Calculated properties

Formula	Symmetry	Method	Volume per atom [Å^3/atom]
ScCuGa2	Cmcm	BEEF-vdW	17
TaCoPtAl5	Pmm2	SOGGA11	15